crystal	space group	theory	result
orthorhombic Li₅AsO	Ama2, orthorhombic	r²SCAN+rVV10	density 2.43 g/cm^3; energy above the lowest-energy combination of other phases 37 meV per atom; cohesive energy of the solid 3.29 eV atom⁻¹
orthorhombic NiBaN	Pnma, orthorhombic	r2SCAN meta-GGA	density 5.86 g/cm^3; energy above the lowest-energy combination of other phases -46 meV per atom; cohesive energy of the solid 4.42 eV atom⁻¹; total DOS at the Fermi energy 0.12 per eV per atom
BeMnF6	Cc	r²SCAN+U	density 3.31 g/cm^3; energy above the lowest-energy combination of other phases 7 meV per atom
BaCdAlF7	P21/c	r2SCAN meta-GGA	density 5.09 g/cm^3; cohesive energy of the solid 4.88 eV atom⁻¹
orthorhombic Cr₃Sc₂Ge₄	Pnma, orthorhombic	r2SCAN meta-GGA	density 6.01 g/cm^3; energy above the lowest-energy combination of other phases -22 meV per atom; cohesive energy of the solid 4.24 eV atom⁻¹; total DOS at the Fermi energy 0.41 per eV per atom
orthorhombic MoLaO₃	Pnma, orthorhombic	r2SCAN meta-GGA	density 7.11 g/cm^3; energy above the lowest-energy combination of other phases 77 meV per atom; cohesive energy of the solid 6.43 eV atom⁻¹
MgSn2VO6	R-3	r²SCAN+U	density 5.89 g/cm^3; energy above the lowest-energy combination of other phases 82 meV per atom
monoclinic Ti₃MnSe₆S₂	C2/m, monoclinic	r²SCAN+rVV10	density 4.82 g/cm^3; energy above the lowest-energy combination of other phases 32 meV per atom; cohesive energy of the solid 4.55 eV atom⁻¹; total DOS at the Fermi energy 0.15 per eV per atom